{"formula": "Ti2MoC3", "sg": "P63/mmc", "case": "(10-11) surface", "xc": "DFT (r2SCAN)", "surface energy per unit area [J m⁻²]": 2.78}
{"formula": "(110) tetragonal BiSF surface", "sg": "#129", "xc": "DFT-PBEsol", "surface energy per unit area [J m⁻²]": 0.46}
{"formula": "(001) tetragonal ScZr₄N₄ surface", "sg": "#87", "xc": "DFT (r2SCAN)", "surface energy per unit area [J m⁻²]": 1.54}
{"formula": "Ta9Ir8AuGa2Si7", "sg": "I-4m2", "case": "(107) surface", "xc": "DFT (r2SCAN)", "remark": "may be polar", "surface energy per unit area [J m⁻²]": 2.40}
{"formula": "(211) orthorhombic TlSn₂Br₅ surface", "sg": "#33", "xc": "r2SCAN+rVV10", "surface energy per unit area [J m⁻²]": 0.23}
{"formula": "ScAl7P8", "sg": "P-4m2", "case": "(201) surface", "xc": "DFT (r2SCAN)", "remark": "may be polar", "surface energy per unit area [J m⁻²]": 1.10}
{"formula": "(001) orthorhombic GaSCl surface", "sg": "#61", "xc": "DFT (r2SCAN)", "surface energy per unit area [J m⁻²]": 0.03}
{"formula": "(001) tetragonal Sc₆RhN₄ surface", "sg": "#139", "xc": "DFT (r2SCAN)", "surface energy per unit area [J m⁻²]": 1.36}
{"formula": "Zr2Co2GeTe", "sg": "R3m", "case": "(01-15) surface, no spin", "xc": "DFT (r2SCAN)", "remark": "may be polar", "surface energy per unit area [J m⁻²]": 1.77}
{"formula": "(101) monoclinic MnFeSi₂ surface", "sg": "#4", "xc": "DFT (r2SCAN)", "surface energy per unit area [J m⁻²]": 1.75}
{"formula": "Rb2Pt3S4", "sg": "Fmmm", "case": "(001) surface", "xc": "DFT (r2SCAN)", "surface energy per unit area [J m⁻²]": 0.09}
{"formula": "Hf3MoAl2", "sg": "P-3m1", "case": "(10-10) surface", "xc": "DFT (r2SCAN)", "surface energy per unit area [J m⁻²]": 2.23}